| formula | space group | functional | result |
|---|---|---|---|
| UAlBa2S6 | No. 225 | r²SCAN | distance to the next valence band of its spin 0.00 eV |
| PdGdKO3 | No. 12 | r²SCAN | distance to the next valence band of its spin 0.01 eV |
| Ra2CuP2O8 | No. 12 | r²SCAN | distance to the next valence band of its spin 0.30 eV |
| NpBi2Cs2S6 | No. 12 | r2SCAN+rVV10 | distance to the next valence band of its spin 0.07 eV |
| AgFeBr4 | P-42c | r2SCAN+U+rVV10 | distance to the next valence band of its spin 0.01 eV |
| NpBa2K2O6 | No. 12 | r²SCAN | distance to the next valence band of its spin 0.86 eV; distance to the valence top of the other spin 0.82 eV |
| α-MnMoO4-type VCrO4 | - | r2SCAN+U | distance to the next valence band of its spin 0.00 eV |
| V2Ni2BaO8 | No. 148 | r2SCAN+U | distance to the next valence band of its spin 0.22 eV |